First-principles data

Calculations on TaAs (P-6m2) with Boltzmann transport with scattering in proportion to the density of states (r2SCAN's bands fitted to HSE06's, with spin-orbit coupling) yield a S (undoped, T = 600 K, τ⁻¹ ∝ DOS) of 67 uV/K, a S (n-type, 10²⁰ cm⁻³, 600 K, τ ∝ 1/DOS) of 71 uV/K and a thermoelectric power for 10²⁰ holes/cm³ at 600 K in the DOS scattering model of 60 uV/K.

With Boltzmann transport with scattering in proportion to the density of states (r2SCAN's bands fitted to HSE06's, with spin-orbit coupling), we obtain for CoGeTe (P21/c) a S (undoped, T = 600 K, τ⁻¹ ∝ DOS) of 180 uV/K, a Seebeck coefficient at 600 K and an electron concentration of 10²¹ cm⁻³ with a scattering rate proportional to the density of states of -45 uV/K and a thermopower at 600 K for hole doping of 10²¹ cm⁻³ in the DOS scattering model of 13 uV/K.